DFT results

1. anti-Ruddlesden–Popper Ca4As2O (space group I4/mmm), (001) surface: r²SCAN surface energy σ 0.6 J/m2
2. niccolite (nickel arsenide), (11-20) slab, no spin: r²SCAN surface energy σ 0.9 J/m2
3. Bi4O4Se3 (space group Amm2), (001) surface: r2SCAN+rVV10 (remark: may be polar) surface energy σ 0.7 J/m2
4. yttrium aluminum nitride Y2AlN3 (space group Pnma), (0 1 3) slab: r²SCAN surface energy σ 1.3 J/m2
5. (1 1 0) cubic perovskite strontium zirconate surface: r²SCAN (remark: may be polar) surface energy σ 3.6 J/m2
6. (1 1 2) vanadium diphosphide surface (space group I4/mcm): r²SCAN surface energy σ 1.1 J/m2
7. radium boride RaB6 (space group Pm-3m), (1 1 0) slab: r2SCAN+rVV10 surface energy σ 2.4 J/m2
8. indium tantalum tungsten selenide InTa2WSe6 (space group P-6), (0001) slab: r2SCAN+rVV10 surface energy σ 0.2 J/m2
9. (10-11) In2 Mg13 Se14 Te14 Zn13 surface (space group R3): r²SCAN (remark: may be polar) surface energy σ 0.5 J/m2
10. gallium tin oxide Ga4SnO7 (space group Pmn21), (1 0 0) slab: r²SCAN surface energy σ 0.8 J/m2
11. La-Pt-Cu compound LaPtCu4 (space group F-43m), (1 1 0) slab: r²SCAN surface energy σ 1.2 J/m2
12. (2 3 0) Ag3 S4 Sb1 surface (space group Pmn21): r²SCAN surface energy σ 0.2 J/m2